Computed values

Calculations on C_{P}-V_{P} in indium(III) phosphide (charge +1, spin 1/2, about Cs symmetry, nucleus: In with 4 P at 2.55 to 2.60 Å, 8.4 Å from the atom with the most spin, mean of 2 alike) with HSE06 (remark: this charge is never the stable one; rough, as it's sensitive to the k-mesh; the isotropic part lacks core polarization) yield a smallest-magnitude principal value of the ¹¹⁵In hyperfine tensor of 31.0 MHz, an intermediate-magnitude principal value of the ¹¹⁵In hyperfine tensor of 31.6 MHz and a largest-magnitude principal component of the indium-115 hyperfine interaction of 36.2 MHz.

With HSE06, we obtain for Mo on In's site next to interstitial O in bixbyite In2O3 (Ia-3) (charge 0, spin 1/2, on the In site with 6 O at a mean 2.19 Å, about C1 symmetry, nucleus: In with 6 O at 2.12 to 2.22 Å, 3.66 Å from the atom with the most spin) (remark: rough, as it's sensitive to the k-mesh; the isotropic part lacks core polarization) a smallest-magnitude principal value of the ¹¹⁵In hyperfine tensor of 37.6 MHz, an intermediate-magnitude principal value of the ¹¹⁵In hyperfine tensor of 38.0 MHz and a largest-magnitude principal component of the indium-115 hyperfine interaction of 44.1 MHz.

Calculations on In_{Hf}-Si_{Hf} in monoclinic hafnium dioxide (P2_1/c, No. 14) (charge 0, spin 1/2, about C1 symmetry, nucleus: In with 6 O at 2.09 to 2.32 Å, part of the defect, 2.95 Å from the atom with the most spin) with HSE06 (remark: a lower, rearranged state exists; the isotropic part lacks core polarization) yield a smallest-magnitude principal value of the ¹¹⁵In hyperfine tensor of -10.0 MHz, an intermediate-magnitude principal value of the ¹¹⁵In hyperfine tensor of -12.9 MHz and a largest-magnitude principal component of the indium-115 hyperfine interaction of -13.4 MHz.